First-principles data

r²SCAN predicts that layered hexagonal (held flat) AlN with Zn on 8.33% of the cation sites and Ti on 8.33% of the cation sites (clamped to the wurtzite phase's (0001) plane at -2% biaxial strain, one quasi-random Al40Zn4Ti4N48 cell) (remark: not checked against measurements) has a unit-cell parameter a of 3.078 angstrom and a cell parameter c of 4.609 angstrom. LDA gives Y,V-codoped polar orthorhombic HfO2 (Pca2₁) with 3.12% Y and 3.12% V on the cation sites (stress-free, Hf30YVO64 SQS supercell, one configuration) (remark: not checked against measurements) a unit-cell parameter a of 5.193 angstrom, a b-axis lattice parameter of 4.977 angstrom and a cell parameter c of 5.002 angstrom.